Compound, Space group, System, Theory, Remark, Result
Al5 As3 Ga2 P4, "R3m, #160", "N dopant on a P site (site 3 of 4), on 1 of 16 sublattice sites", DD-r2SCANH, -, computed largest energy gap near the Fermi level 1.375 eV; computed HOMO-LUMO energy gap ΔEHL 1.375 eV
Sr3CaZn2, P4mm, -, HSE06, doubtful: it includes the strain energy of another functional's geometry, E_form -0.10 eV per atom
C3 Hf2 V1, "P-3m1, #164", -, PBEsol, without LO-TO splitting, highest Γ-point phonon frequency 669 cm⁻¹
Ga1 Sc1 Y1, -, "(100)-cut slab, ~8 Å thick, indexed on the ordered crystal's axes, outermost Ga replaced by Al", r2SCAN, -, mean density of states in a window of roughly ±0.2 eV centred on EF 1.315 states/eV per atom